| Crystal | Space group | System | Theory | Remark | Result |
|---|---|---|---|---|---|
| breakup of surface-bound SiI$_3$CH$_3$ into an adsorbed SiI$_2$CH$_3$ fragment and one iodine adatom on the scandium/silicon-terminated (010) face of ScSi (c the shortest axis, b the longest) | - | - | harmonic transition-state theory on RPBE//rev-vdW-DF2 | it probably has a faster way to split; an earlier saddle may be higher; a reactant or product has no intact minimum | log₁₀(k_−1/s⁻¹), reverse step, per site with θ = 1 for each reacting adsorbate, T = 300 °C -1.5 |
| Pd2Al3 | P-3m1 | D513 structure, in shear on (10-11) along [-12-10], other stresses relaxed | r2SCAN | the indices depend on the axes' setting, which may be turned 180° about c from the usual one | strain energy at 1.4% shear strain 0.8 meV per atom; strain energy at 3.5% shear strain 4.8 meV per atom; strain energy at 7% shear strain 18.6 meV per atom; strain energy at 10.5% shear strain 40.8 meV per atom; strain energy at 14% shear strain 70.8 meV per atom; strain energy at 17.5% shear strain 107.2 meV per atom |
| fluorine-terminated m-ZrO$_2$($\bar{1}$11) with a F surface density of 18.0 nm⁻² | - | reaction Zr* + F* + H2O(g) → Zr(OH)* + HF(g) at a top Zr atom (originally bonded to 6 F; already out on the surface, 6.4 Å from its lattice site), with surface reconstruction, 1.33 nm² surface cell | RPBE//r²SCAN+rVV10 | not checked against measurements; includes a rearrangement of the surface; the surface has many rebuilt forms, and lower ones may exist; the surface is metastable, as it has a lower form | reaction energy of ligand uptake 2.36 eV |
| indium gallium oxide (amorphous, 1 In per 5 Ga) | - | O atom (bonded to 3 Ga; 2.46 Å from the defect) at interstitial H (charge +1; as a hydroxyl; nearest metals Ga at 2.4 Å, Ga at 2.5 Å, Ga at 2.6 Å, Ga at 3.0 Å and Ga at 3.4 Å) | r2SCAN | such values missed their lab check; a learned potential made the glass | nuclear quadrupole coupling constant C_Q of ¹⁷O 7.07 MHz; electric field gradient asymmetry parameter 0.46 |
| baddeleyite (ZrO$_2$) | - | osmium substituting for zirconium, charge +3, spin 1/2, about C1 symmetry, nucleus: Os with 7 O at 1.82 to 2.20 Å, part of the defect and with the most spin | r²SCAN on HSE06 geometries | - | net unpaired spin inside the atomic Voronoi polyhedron 0.620 electrons |
| (0001)-oriented α-Al$_2$O$_3$ with its surface hydroxylated to 15.3 bridging OH per nm² | - | intact adsorbed ZrCp(NMe2)3, adsorbed at a surface density of 0.73 × 10¹⁴ per cm² | r²SCAN on r²SCAN+rVV10 geometries | - | ΔE$_{vac}$ relative to the adsorbate-free surface 0.25 eV |
| Mo(CH2CHCH2)4 adsorbed on Mo(110) precovered with 11.4 O per nm² | - | 1.75 nm² cell | r²SCAN+rVV10//rev-vdW-DF2 | the same calculation in rev-vdW-DF2 missed its lab check on clean surfaces; the layer has a lower arrangement that the search missed; it binds differently on the clean surface | weakening of adsorption relative to the clean surface (positive if weaker) 1.60 eV |
| Pca2_1 HfO$_2$ (011) slab in vacuum (8 cation layers) | - | polarization along c, +P face with 1 extra O²⁻ and −P face short of 1 O²⁻, per 37 Å² surface cell | PBEsol on r²SCAN+rVV10 geometries | not checked against measurements; includes the effect of the field from its faces' net charge; the bare film is only metastable; it may have no barrier to the lower form; only metastable | total-energy difference from the pristine slab per charge pair introduced at the surfaces (negative = stabilizing) 0.066 eV |
| amorphous multicomponent oxide with In, Ga and Zn cations in a mole ratio of 2:3:1 | - | Ga atom (bonded to 4 O at 1.81 to 1.86 Å), quenched structure 6, no defects | LAK on r²SCAN geometries | such values missed their lab check; a learned potential made the glass | ⁷¹Ga quadrupolar coupling constant C_Q -11.1 MHz |
| zircon-type HfSiO$_4$ | - | aluminum substituting for silicon next to fluorine substituting for oxygen, charge -1, spin 1/2, about Cs symmetry, nucleus: F with 1 Al at 1.74 Å and 2 Hf at 2.23 to 2.35 Å, part of the defect, 2.23 Å from the atom with the most spin | DD-PBE0 on HSE06 geometries | this charge is never the stable one | a$_{iso}$(¹⁹F) -11.3 MHz; ¹⁹F dipolar hyperfine coupling T (A∥ = A$_{iso}$ + 2T) 22.1 MHz; net unpaired spin inside the atomic Voronoi polyhedron 0.047 electrons |
| gaseous Ni(CO)2(NH3) | - | name: amminedicarbonylnickel | binary-encounter-Bethe (BEB) theory on G0W0 levels//ωB97X-D3(BJ) | not checked against measurements | total electron-impact ionization cross section at the peak 14.6 Å²; electron energy at the ionization cross section maximum 98 eV |
| the gas-phase reaction CHCCHCCO → CHCCCCO + H | - | - | RPBE//PBE0-D3(BJ) | - | ΔH_298K of reaction 301.2 kJ/mol |
| amorphous InGaZnO$_4$ (a-InGaZnO$_4$) | - | O atom (bonded to 1 In, 1 Ga and 2 Zn; 3.13 Å from the defect) at an O vacancy holding one H (charge -1; as H on metal; the missing O was bonded to 3 In; nearest metals In at 1.7 Å, In at 1.8 Å, In at 2.2 Å, Zn at 3.1 Å and In at 3.2 Å) | HSE06 on r²SCAN geometries | such values missed their lab check; a learned potential made the glass; it may ionize in a larger cell; metals trap two of the electrons, and in HSE06 such forms are almost never as stable as charge +1 | nuclear quadrupole coupling constant C_Q of ¹⁷O -2.35 MHz |
| H⁺ release from [Ru(C$_3$H$_4$N$_2$)$_2$(H$_2$O)$_4$]³⁺ to form [Ru(C$_3$H$_4$N$_2$)$_2$(OH)(H$_2$O)$_3$]²⁺ in aqueous solution | - | ligand, in any protonation state: pyrazole | ωB97M-V/SMD//B3LYP-D4 with no outer waters and a literature proton hydration energy | this method missed its lab check; the method's mean absolute error on like measurements is 4.1 log units | pKa value at 25 °C -6.7; standard reaction Gibbs energy at 25 °C -38.3 kJ/mol |
| Ga$_3$AlP$_4$ | P$\bar{4}$3m | palladium substituting for aluminum, ordered alloy | DD-RSH-CAM | less sure for a partly filled d or f shell | (+1/0) charge transition level above the VBM 0.49 eV; (+1/0) charge transition level below the CBM 1.89 eV; (0/−1) charge transition level above the VBM 0.92 eV; (0/−1) charge transition level below the CBM 1.46 eV; (−1/−2) charge transition level above the VBM 1.72 eV; (−1/−2) charge transition level below the CBM 0.66 eV |
| F-substituted 2H-WSe$_2$ (P63/mmc, 6.25% of the Se sublattice, 2.0×10²¹ dopants/cm³) | - | bulk layered material, dopants in the neutral charge state, periodically repeated, pristine-host r2SCAN+rVV10 cell, Cs (m) point symmetry at the dopant site, without SOC | LAK on r²SCAN+rVV10 geometries | not checked against measurements; another form is close in energy, and other methods may prefer it | total spin moment per impurity 1 Bohr magnetons; spin magnetic moment at the F site 0.05 Bohr magnetons; magnetic moment on the ligands of F 0.90 Bohr magnetons |